compound; symmetry; theory; remark; net magnetic moment μ [μB per atom]
lead metaborate; P2₁/c; DFT-r2SCAN; -; 0.00
Co₃Ir₄; P6₃/m; DFT-r2SCAN; -; 0.94
half-Heusler HfPdSn; F-43m; DFT-r2SCAN; -; 0.00
AuTaS₃; Cmcm; DFT-r2SCAN; -; 0.00
HfTaB₄; Cmcm; DFT-r2SCAN; -; 0.00
NaGaSi₂O₆; P4₃2₁2; DFT-r2SCAN; -; 0.00
RuC16S7F48; Cm; r2SCAN+rVV10; the magnetic order is undecided; 0.03
Sc2TaSn2N2; P-6m2; DFT-r2SCAN; -; 0.00
SrGeTe₂; R-3m; DFT-r2SCAN; -; 0.00
KPb₂BiSe₄; C2/m; r2SCAN+rVV10; -; 0.00
Zr₁₆TlPbC₈Te₆; Amm2; DFT-r2SCAN; -; 0.00
SrZrAsN; P4/nmm; DFT-r2SCAN; -; 0.00
Sb2Se3; P21/c; r2SCAN+rVV10; -; 0.00
Cu2WO4; P-1; r2SCAN+U+rVV10; -; 0.00
HfNi₄Ga; F-43m; DFT-r2SCAN; -; 0.00
CuAl₅O₉; P-3; DFT-HSE06; the magnetic order is undecided; 0.13
PaSiSe; P4/nmm; DFT-r2SCAN; the magnetic order is undecided; 0.00
iron diantimonide; Pnnm; DFT-r2SCAN; -; 0.14
HfPt₂Zn; Fm-3m; DFT-r2SCAN; -; 0.00
NaZr₃O₂N₂; R-3m; DFT-PBEsol; -; 0.00
Cs₂HfTa₃O₉F₃; P-43m; DFT-r2SCAN; -; 0.00
Mn5Si3-type Y₅Si₃; -; DFT-r2SCAN; -; 0.00
AlOBr; Pca21; HSE06+D3; -; 0.00
LiBTeO₅; Cc; DFT-r2SCAN; -; 0.00
SiAs2Te4; R-3m; r2SCAN+rVV10; -; 0.00
MgGa₂Te₄; I-4; DFT-HSE06; -; 0.00
BaNi₉Al₁₀; P3m1; DFT-r2SCAN; -; 0.00
Ni2Pt4Si3; I4/mmm; DFT-r2SCAN; -; 0.00
ZrSi2-type hafnium disilicide; -; DFT-PBEsol; -; 0.00
BaMo2O5F4; P21; HSE06+D3; -; 0.00
CeHfO₄; C2/c; DFT-r2SCAN; -; 0.00
MnScCrO₈; Pmmn; r2SCAN+rVV10; -; 0.00